{"formula": "rhombohedral Co3PtZr2", "sg": "No. 166", "xc": "r²SCAN", "Pt-site V_zz [×10²¹ V/m²]": -21.5, "EFG asymmetry parameter η at the Pt site": 0.00}
{"formula": "tetragonal PdPtRhSb", "sg": "No. 129", "xc": "r²SCAN", "Pt-site V_zz [×10²¹ V/m²]": 10.9, "EFG asymmetry parameter η at the Pt site": 0.00}
{"formula": "tetragonal GaIrPdSnSr", "sg": "No. 129", "xc": "r²SCAN", "Ir-site V_zz [×10²¹ V/m²]": -8.18, "EFG asymmetry parameter η at the Ir site": 0.00}
{"formula": "CsOsRhP2", "sg": "I-4m2", "xc": "r²SCAN", "Os-site V_zz [×10²¹ V/m²]": 17.5, "EFG asymmetry parameter η at the Os site": 0.00}
{"formula": "orthorhombic Ag4AuPd3", "sg": "No. 71", "xc": "r²SCAN", "Au-site V_zz [×10²¹ V/m²]": 8.80, "EFG asymmetry parameter η at the Au site": 0.49, "abs(C_Q) for Au [MHz]": 116, "highest nuclear quadrupole resonance frequency of gold [MHz]": 60.5}
{"formula": "NaAcOsO6", "sg": "P312", "xc": "r²SCAN", "Os-site V_zz [×10²¹ V/m²]": -0.75, "EFG asymmetry parameter η at the Os site": 0.00, "abs(C_Q) for Os [MHz]": 15.6, "highest nuclear quadrupole resonance frequency of osmium [MHz]": 7.81}
{"formula": "monoclinic AsIrZr2", "sg": "No. 11", "xc": "r²SCAN", "Ir-site V_zz [×10²¹ V/m²]": -16.2, "EFG asymmetry parameter η at the Ir site": 0.70, "abs(C_Q) for Ir [MHz]": 319, "highest nuclear quadrupole resonance frequency of iridium [MHz]": 172}
{"formula": "RbAuF4", "sg": "I4/mcm", "xc": "r²SCAN", "Au-site V_zz [×10²¹ V/m²]": -16.1, "EFG asymmetry parameter η at the Au site": 0.08}
{"formula": "BaSrIn", "sg": "C2/m", "xc": "r²SCAN", "Ba-site V_zz [×10²¹ V/m²]": 8.31, "EFG asymmetry parameter η at the Ba site": 0.08, "abs(C_Q) for Ba [MHz]": 47.4, "highest nuclear quadrupole resonance frequency of barium [MHz]": 23.7, "Sr-site V_zz [×10²¹ V/m²]": 4.18, "EFG asymmetry parameter η at the Sr site": 0.02}
{"formula": "tetragonal Cr3Ir4Ni", "sg": "No. 139", "xc": "r²SCAN", "Ir-site V_zz [×10²¹ V/m²]": 9.11, "EFG asymmetry parameter η at the Ir site": 0.03}
{"formula": "tetragonal ordered Ba0.5Ca0.5IrSi", "sg": "No. 99", "xc": "r2SCAN+rVV10", "Ba-site V_zz [×10²¹ V/m²]": -10.8, "EFG asymmetry parameter η at the Ba site": 0.00, "abs(C_Q) for Ba [MHz]": 61.5, "highest nuclear quadrupole resonance frequency of barium [MHz]": 30.8, "Ca-site V_zz [×10²¹ V/m²]": -0.86, "EFG asymmetry parameter η at the Ca site": 0.00}
{"formula": "monoclinic AuBaBi2Rh", "sg": "No. 11", "xc": "r2SCAN+rVV10", "Au-site V_zz [×10²¹ V/m²]": -4.98, "EFG asymmetry parameter η at the Au site": 0.16, "abs(C_Q) for Au [MHz]": 65.9, "highest nuclear quadrupole resonance frequency of gold [MHz]": 33.1}
{"formula": "orthorhombic AuRbTe", "sg": "No. 51", "xc": "r2SCAN+rVV10", "Au-site V_zz [×10²¹ V/m²]": -41.8, "EFG asymmetry parameter η at the Au site": 0.47}
{"formula": "trigonal LaPt2Si2Y", "sg": "No. 164", "xc": "r²SCAN", "Pt-site V_zz [×10²¹ V/m²]": 25.8, "EFG asymmetry parameter η at the Pt site": 0.00}
{"formula": "orthorhombic Ca2Ge4IrPt", "sg": "No. 38", "xc": "r²SCAN", "Ir-site V_zz [×10²¹ V/m²]": -10.4, "EFG asymmetry parameter η at the Ir site": 0.47, "abs(C_Q) for Ir [MHz]": 206, "highest nuclear quadrupole resonance frequency of iridium [MHz]": 106, "Pt-site V_zz [×10²¹ V/m²]": -9.19, "EFG asymmetry parameter η at the Pt site": 0.29}
{"formula": "ScMg2Au", "sg": "P4mm", "xc": "r²SCAN", "Au-site V_zz [×10²¹ V/m²]": -9.29, "EFG asymmetry parameter η at the Au site": 0.00}